Simulation summary

| Crystal | Symmetry | System | Theory | Remark | Line energy of an isolated step (extrapolated from terraces 6.0 to 13.8 Å wide) [meV/Å] |
|---|---|---|---|---|---|
| cubic titanium nitride TiN | Fm-3m | close-packed B-type step (triangular microfacet) on the N-terminated (111) surface, not reconstructed, height of one monolayer | PBEsol | the same calculation in r2SCAN+rVV10 missed its lab check; may include a rearrangement that the flat terrace's cell can't make; the unreconstructed terrace may be unstable against steps | -258.1 |